First-principles data

GGA-PBEsol predicts that Ni3Fe(100) [No. 59] (4.0 Å thick film) has a mean nearest-neighbour (NN) spacing of 2.390 angstrom, an extent of the slab's atomic coordinates along the surface normal of 1.948 angstrom and a shortest interatomic distance of 2.385 angstrom. GGA-PBE predicts that samarium metal(0001) [No. 166] (6.1 Å thick film) has a mean nearest-neighbour (NN) spacing of 3.673 angstrom, an extent of the slab's atomic coordinates along the surface normal of 2.946 angstrom and a shortest interatomic distance of 3.673 angstrom. GGA-PBEsol gives the (010) surface of RhIrO4 [Cmmm] (12.7 Å film) a mean nearest-neighbour (NN) spacing of 1.947 angstrom, an extent of the slab's atomic coordinates along the surface normal of 12.02 angstrom and a shortest interatomic distance of 1.933 angstrom. GGA-PBE gives WMoGe2Si2(110) [No. 99] (9.3 Å thick film) a mean nearest-neighbour (NN) spacing of 2.567 angstrom, an extent of the slab's atomic coordinates along the surface normal of 7.323 angstrom and a shortest interatomic distance of 2.513 angstrom. PBE+D3(BJ) gives a sheet of ZrSnSe2Te2 [P2/m] (1 layer) a mean nearest-neighbour (NN) spacing of 2.791 angstrom, a vertical height h between the lowest and highest atoms of 3.733 angstrom, a lattice parameter a of 3.801 angstrom and a b of 6.988 angstrom. r²SCAN gives In3GaAs2Sb2(010) [No. 8] (6.6 Å thick film) a mean nearest-neighbour (NN) spacing of 2.601 angstrom, an extent of the slab's atomic coordinates along the surface normal of 5.138 angstrom and a shortest interatomic distance of 2.419 angstrom. GGA-PBEsol predicts that the (110) surface of rock-salt LuSe [Fm-3m] (9.8 Å film) has a mean nearest-neighbour (NN) spacing of 2.739 angstrom, an extent of the slab's atomic coordinates along the surface normal of 8.078 angstrom and a shortest interatomic distance of 2.682 angstrom. GGA-PBEsol gives SnGe2SeTe2(11-20) [No. 156] (4.2 Å thick film) a mean nearest-neighbour (NN) spacing of 2.691 angstrom, an extent of the slab's atomic coordinates along the surface normal of 2.325 angstrom and a shortest interatomic distance of 2.555 angstrom. r²SCAN predicts that CdHgZnTe3(010) [No. 44] (6.7 Å thick film) has a mean nearest-neighbour (NN) spacing of 2.714 angstrom, an extent of the slab's atomic coordinates along the surface normal of 4.992 angstrom and a shortest interatomic distance of 2.607 angstrom. GGA-PBE gives the (100) surface of ScAlN2 [C2/m] (6.6 Å film) a mean nearest-neighbour (NN) spacing of 2.094 angstrom, an extent of the slab's atomic coordinates along the surface normal of 4.419 angstrom and a shortest interatomic distance of 2.045 angstrom. LDA gives wurtzite boron nitride(11-20) (5.1 Å thick film) a mean nearest-neighbour (NN) spacing of 1.454 angstrom, an extent of the slab's atomic coordinates along the surface normal of 3.684 angstrom and a shortest interatomic distance of 1.407 angstrom. GGA-PBEsol gives Li2CuAlAs2(11-20) [No. 160] (4.1 Å thick film) a mean nearest-neighbour (NN) spacing of 2.432 angstrom, an extent of the slab's atomic coordinates along the surface normal of 2.745 angstrom and a shortest interatomic distance of 2.368 angstrom. GGA-PBE gives alpha-tungsten silicide(110) (9.1 Å thick film) a mean nearest-neighbour (NN) spacing of 2.535 angstrom, an extent of the slab's atomic coordinates along the surface normal of 6.969 angstrom and a shortest interatomic distance of 2.509 angstrom. GGA-PBE gives an isolated sheet of Ge4H (F-terminated in place of the outermost H) a mean nearest-neighbour (NN) spacing of 2.191 angstrom and a vertical height h between the lowest and highest atoms of 14.19 angstrom. r²SCAN predicts that HfSnO4(001) [No. 11] (13.6 Å thick film) has a mean nearest-neighbour (NN) spacing of 2.053 angstrom, an extent of the slab's atomic coordinates along the surface normal of 11.78 angstrom and a shortest interatomic distance of 2.011 angstrom. r²SCAN gives rock salt ytterbium(II) telluride(001) (15.6 Å thick film) a mean nearest-neighbour (NN) spacing of 3.099 angstrom, an extent of the slab's atomic coordinates along the surface normal of 12.77 angstrom and a shortest interatomic distance of 3.043 angstrom.